LDA predicts that a slab model of the (100) surface of Pt₂GeSi (thickness ≈ 7 Å, indexed as {110} in the underlying tetragonal cell, Sn substituted for the outermost Ge) has an electronic density of states near the Fermi level (within about 0.2 eV) of 0.343 states/eV per atom.

GGA-PBE predicts that TiAl3-type Ga₃Nb(100) surface (thickness t = 3.8 Å) has a WF of 3.86 eV.

GGA-PBE predicts that Mo6InAs (space group Pm-3) has an electronic density of states near the Fermi level (within about 0.4 eV) of 0.545 states/eV per atom.

GGA-PBEsol gives a neutral tantalum vacancy in TaHfC₂ (space group R-3m, rhombohedral) (calculated in a cell of 32 atoms) an electronic density of states near the Fermi level (within about 0.4 eV) of 0.230 states/eV per atom.

GGA-PBEsol predicts that the (100) surface of CoFe (space group Cmmm) (6.9 Å film) has a magnetization M of 2.26 μB per atom.

rev-vdW-DF2 gives a sheet of Ge2SbAlSe5 (space group P3m1) (1 layer) a cleavage energy Ecl of 0.35 J m-2.

MS2 predicts that Hf substituting for Li in LiGa3 (space group Pm-3m) (1 in 8) has an electronic density of states near the Fermi level (within about 0.4 eV) of 0.341 states/eV per atom.

SevenNet-0 (machine-learned potential) predicts that TiHfSi₄ (space group P2/c, monoclinic) has a Hill shear modulus of 53.02 GPa, a Young's modulus (Voigt–Reuss–Hill average) of 140.9 GPa, a Hill-averaged Poisson ratio of 0.329, a longitudinal sound velocity vl (polycrystalline) of 5.787 km s⁻¹, a transverse acoustic velocity vT in polycrystalline form of 2.924 km s⁻¹ and a Debye temperature (elastic) of 394.7 K.

GGA-PBEsol gives CoAl₂Ru(110) surface (space group Fm-3m, cubic) (thickness t = 6.2 Å) an electronic density of states near the Fermi level (within about 0.2 eV) of 1.074 states/eV per atom.

HSEsol gives a neutral magnesium vacancy in ZnMgO₂ (space group R-3m, rhombohedral) (28-atom supercell under -1.6% (0001) biaxial strain ({111} of the parent cubic lattice)) a theoretical maximum bandgap in the neighbourhood of the Fermi energy of 3.755 eV, a theoretical HOMO-LUMO gap of 0.000 eV, a net magnetic moment of the simulation cell (spin only) of 1.996 μ_B and a largest on-site spin moment of 0.197 μ_B. In the lab, Mg0.5Zn0.5O (alloy) shows a band gap of 4.5 eV (film).

GGA-PBEsol predicts that a substitutional oxygen impurity at the chlorine site (next to 6 K) in NaK₂Cl₃ (space group P-3m1, trigonal) (substituted fraction x = 1/12) (remark: doubtful) has a largest on-site spin moment of 0.734 μ_B.

GGA-PBEsol predicts that a substitutional manganese impurity at the iron site in Co₅Fe (space group P-6m2, hexagonal) (Mn doping level: 25%) (remark: doubtful) has an electronic density of states near the Fermi level (within about 0.4 eV) of 1.182 states/eV per atom, a spin polarisation near the Fermi level of -19.06 %, a net magnetic moment of the simulation cell (spin only) of 32.55 μ_B and a largest on-site spin moment of 2.181 μ_B.